Calculated properties

[HSE06+D3(BJ)] ordered ZrTe₁.₂₅S₀.₇₅ (Cm): density of states within about 0.4 eV of the Fermi level = 0.144 states/eV per atom
[r²SCAN] Ca-La-Zn compound CaLa₂Zn (Immm), neutral Ca vacancy (VCa), periodic cell with 36 atoms: density of states within about 0.4 eV of the Fermi level = 1.038 states/eV per atom